DFT results

| Compound | Case | Functional | Remark | Result |
|---|---|---|---|---|
| CH3CH(CH3)O* ⟶ CH3CHCH3* + O* at the Al-terminated (110) facet of γ-phase TiAl | - | rev-vdW-DF2 | not checked against measurements | ΔrE for separately adsorbed species -0.85 eV |
| surface step NH3* + Cl* ⟶ NH2* + HCl* on RuSi(110) with the CsCl structure and mixed Ru/Si termination | - | rev-vdW-DF2 | not checked against measurements | ΔrE for separately adsorbed species 1.20 eV |
| reaction Ti(CH3CH(CH3)OH)(CH3CH(CH3)O)2N* → Ti(CH3CH(CH3)O)2N* + CH3CH(CH3)OH* on N/Ti-terminated TiN(100) | - | optB88-vdW//rev-vdW-DF2 | this method puts whole depositions too far uphill | ΔrE for separately adsorbed species 0.46 eV |
| reaction Hf(cyclo[CCHCHCHCH])* → Hf* + cyclo[CCHCHCHCH]* on Hf/N-terminated HfN(100) | - | r²SCAN+rVV10//rev-vdW-DF2 | this method puts whole depositions too far uphill; the program warned about an electronic state | ΔrE for separately adsorbed species 1.47 eV |
| Ir–acac bond cleavage on Ir(111) (Ir(acac)(CO)2* → Ir(CO)2* + acac*) | acac: acetylacetonate | r²SCAN+rVV10//rev-vdW-DF2 | this method puts whole depositions too far uphill | ΔrE for separately adsorbed species 0.35 eV |
| acac* + H2O* → Hacac* + OH* on Mo(111) | Hacac: acetylacetone (enol), acac: acetylacetonate | optB88-vdW//rev-vdW-DF2 | not checked against measurements | ΔrE for separately adsorbed species -0.01 eV |
| step in which adsorbed Si3H8 and adsorbed Cl react to give adsorbed SiH3SiH2SiH2 and adsorbed HCl on Co/Si-terminated CoSi(100) | - | RPBE//rev-vdW-DF2 | not checked against measurements; an adsorbate has partly split | ΔrE for separately adsorbed species 0.64 eV |
| elementary step COOH* → CO* + OH* on RhAl(110) with mixed Al/Rh termination | - | r²SCAN+rVV10//rev-vdW-DF2 | not checked against measurements | ΔrE for separately adsorbed species -0.94 eV |
| SiH2Cl2* dissociation to SiHCl2* + H* over Br-precovered (8.8 nm⁻²), Si-terminated C54-TiSi2(111) | 1.36 nm² surface supercell | RPBE//rev-vdW-DF2 | not checked against measurements; the surface itself rearranges; the layer rearranges into a lower form than its reference; the layer rearranges into a higher form than its reference, and a lower one may exist; an adsorbed state may be short-lived; the layer has a lower arrangement that the search missed; the search may have missed a lower arrangement of the layer; may include a further rebuilding of the surface; the layer is metastable | ΔrE for separately adsorbed species 1.03 eV |
| cleavage of the Al–N(CH3)2 bond in adsorbed Al(N(CH3)2)I2, yielding AlI2* + N(CH3)2*, on Al/Sc-terminated Al3Sc(111) | - | optB88-vdW//rev-vdW-DF2 | this method puts whole depositions too far uphill | ΔrE for separately adsorbed species 0.46 eV |
| elementary step CHC* → C2* + H* on Si-terminated MoSi2(10-11) (hexagonal phase) | - | rev-vdW-DF2 | not checked against measurements | ΔrE for separately adsorbed species 1.01 eV |
| amorphous TiO2 with 4.1 OH per nm² | reaction HfCp2Cl2 → Hf(C5H5)2Cl* + Cl* (HfCp2Cl2 = dichlorobis(cyclopentadienyl)hafnium), 1.46 nm² cell | ωB97M-V//r²SCAN+rVV10 | not checked against measurements; one patch of a glass that a learned potential made | adsorbed-product state energy with respect to the isolated reactants (with annealing of the surface) -1.50 eV |
| the reaction NH2NH* → NHNH* + H* on Rh(211) | - | r²SCAN+rVV10//rev-vdW-DF2 | not checked against measurements; the slab's lower magnetic state isn't used | ΔrE for separately adsorbed species -0.41 eV |
| reaction CoO(iPr-amd)* → Co(iPr-amd)* + O* on Co(0001) | iPr-amd: N,N'-diisopropylacetamidinate | rev-vdW-DF2 | this method puts whole depositions too far uphill | ΔrE for separately adsorbed species 0.26 eV |
| the reaction SiClI2* → SiI2* + Cl* on Si-terminated NbSi2(10-12) | - | RPBE//rev-vdW-DF2 | not checked against measurements; the surface itself rearranges | ΔrE for separately adsorbed species -0.31 eV |
| dissociation of adsorbed CH2OH into CHOH* and H* on Al-terminated Al3Ta(110) | - | RPBE//rev-vdW-DF2 | not checked against measurements | ΔrE for separately adsorbed species 1.28 eV |
| amorphous SiO2 with 4.1×10¹⁴ OH/cm² | reaction O-[C3H9Si]* + Hf(MeCp)2Me(OMe) → O-Hf(MeCp)2(OMe)* + [C3H9Si]Me (Hf(MeCp)2Me(OMe) = methoxo(methyl)bis(methylcyclopentadienyl)hafnium) at a full inhibitor layer of (dimethylamino)trimethylsilane (bound by SiMe3(NMe2) + H* → SiC3H9* + C2H7N; 2.8 per nm²), less one molecule per cell,, 1.45 nm² surface unit cell | ωB97M-V//r²SCAN+rVV10 | not checked against measurements; a spectator ligand has slipped on or left its metal; one patch of a glass that a learned potential made; the slab has a lower form | reaction energy with the products still adsorbed, referenced to the separated reactants 0.42 eV |
| 2×1-reconstructed Si(100) with both atoms of each dimer terminated by one Cl apiece | reaction HfCl4 → HfCl4 (which only trades Cl with the surface, and is left with no bond to it), 1.18 nm² surface unit cell | r²SCAN+rVV10 | not checked against measurements; a product has no bond to the surface, and might desorb | reaction energy with the products still adsorbed, referenced to the separated reactants -0.33 eV |
| the reaction Mo((CH3)3CNH)(NH)* + H* → Mo(NH)* + (CH3)3CNH2* on Mo/N-terminated β-Mo2N(001) | - | r²SCAN+rVV10//rev-vdW-DF2 | this method puts whole depositions too far uphill; the program warned about an electronic state | ΔrE for separately adsorbed species 1.39 eV |
| clean Si0.5Ge0.5(001)-(2×1) surface of a layer commensurate with the silicon lattice (−2.0% in-plane strain) | reaction Ge (adatom) + Si (top layer) → Ge (top layer) + Si (adatom) (an adatom's exchange into the top layer), surface cell area 2.36 nm² | HSE06-D3(BJ)//r²SCAN+rVV10 | not checked against measurements; one random arrangement of the alloy | net energy change on reaction, ΔE 0.28 eV |
| F-transfer step from adsorbed SiF2(CH3)2 to the W(110) surface, SiF2(CH3)2* → SiF(CH3)2* + F* | - | optB88-vdW//rev-vdW-DF2 | not checked against measurements | ΔrE for separately adsorbed species -0.36 eV |
| amorphous Si36F8O68 representing fluorosilicate glass (SiOF) with 7 at.% F | reaction Si-F + H2 → Si-H + HF of one molecule with one Si-F bond, on average for 3 bonds taken as representative | rev-vdW-DF2 on r²SCAN+rVV10 geometries | the same calculation in r2SCAN+rVV10 missed its lab check on reaction energies; the glass is a bond-switching model | ΔEr (free gas + empty glass → reacted glass + free gaseous byproduct, < 0 if favorable) 1.32 eV |
| CH3C(N)NC(CH2)CHO + O → CH3C(N)NC(CH2)CO + OH reaction with all species adsorbed on Cu(111) | - | RPBE//rev-vdW-DF2 | not checked against measurements | ΔrE for separately adsorbed species -0.08 eV |
| non-crystalline ZrO2 | reaction Zr-O + H2O → Zr-OH + H-O of one molecule with one Zr-O bond, one bond selected for low ETS, r = 1.99 Å, CN(attacked Zr) = 6 O, CN(leaving O) = 2 Zr, θ(Zr–O–Zr) = 119° | r²SCAN+rVV10 | this method missed its lab check on reaction energies; a learned potential made the glass; other bonds change too; the search is unsure in glasses with a metal; the attacked bond doesn't fully break | reaction energy relative to the gas-phase molecule and the pristine glass (negative = exothermic) -0.62 eV |
| surface reaction CH3CHCH2_ads → CH3CHCH_ads + H_ads on CoAl(110), Al/Co termination | - | optB88-vdW//rev-vdW-DF2 | not checked against measurements | ΔrE for separately adsorbed species -0.21 eV |
| the reaction CH2C(CH)OH* → CH2C(CH)O* + H* on Pt(111) | - | optB88-vdW//rev-vdW-DF2 | not checked against measurements | ΔrE for separately adsorbed species 0.26 eV |
| *SiCl3N(C(CH3)(NCH3))(CH3) → *Me-amd + *SiCl3 on CoSi2(111) (Si-term.) | Me-amd: N,N'-dimethylacetamidinate | RPBE//rev-vdW-DF2 | not checked against measurements; a lower, chelated state may have been missed | ΔrE for separately adsorbed species -1.57 eV |
| reaction Al(CH3)2(Cp)* → Al(CH3)2* + (Cp)* on Al/Ir-terminated IrAl(110) | - | r²SCAN+rVV10//rev-vdW-DF2 | this method puts whole depositions too far uphill | ΔrE for separately adsorbed species 0.39 eV |
| H-transfer step from adsorbed CH3CH2NHCH3 to the Ru(0001) surface, CH3CH2NHCH3* → CH3CHNHCH3* + H* | - | RPBE//rev-vdW-DF2 | not checked against measurements | ΔrE for separately adsorbed species -0.11 eV |
| amorphous Ta2O5 with 4.7×10¹⁴ OH/cm² | reaction [C5H13O2Si]* + Ru(tmm)(CO)3 → [C5H13O2Si]Ru(tmm)(CO)2* + CO (Ru(tmm)(CO)3 = tricarbonyl(trimethylenemethane)ruthenium) at a full inhibitor layer of trimethoxy(propyl)silane (bound by Si(nPr)(OMe)3 + H* → SiC5H13O2* + CH4O; 1.6 per nm²), 1.27 nm² surface unit cell | r²SCAN+rVV10 | not checked against measurements; one patch of a glass that a learned potential made; the slab has a lower form | reaction energy with the products still adsorbed, referenced to the separated reactants 0.92 eV; overall energy change of reaction from isolated reactants to isolated products 1.09 eV |
| SiHOCH(CH2N(CH3)2)(CH3)* dissociation to SiH* + dmap* over NiSi(111) (Ni/Si termination) | dmap: 1-dimethylamino-2-propoxide | RPBE//rev-vdW-DF2 | not checked against measurements; the surface itself rearranges | ΔrE for separately adsorbed species -1.19 eV |
| amorphous Al2O3 with 7.2×10¹⁴ OH/cm² | reaction O-H* + Ru(tmm)(CO)3 → O-Ru(CO)3(tmm·H)* (Ru(tmm)(CO)3 = tricarbonyl(trimethylenemethane)ruthenium) at a full inhibitor layer of acetylacetone (enol) (bound by Hacac + OH* → C5H7O2* + H2O; 3.6 per nm²), 1.11 nm² surface unit cell | optB88-vdW//r²SCAN+rVV10 | not checked against measurements; a surface atom is drawn up, over an unknown barrier; one patch of a glass that a learned potential made; the slab has a lower form | reaction energy with the products still adsorbed, referenced to the separated reactants 1.24 eV |